AcSF (P4/nmm), fluorine-on-sulfur antisite defect (F_S), under the most favorable growth conditions for the defect by r2SCAN with HSE06 band edges -> midgap formation energy -0.93 eV